First-principles data

AlSAt (Pca21) by r²SCAN+rVV10 -> abs(C$_Q$) for S 14.3 MHz, S NQR frequency ν$_{NQR}$ (highest line) 7.18 MHz, electric field gradient (EFG) V$_{zz}$ at astatine nuclei 123 ×10²¹ V/m², asymmetry parameter of the electric field gradient at At 0.01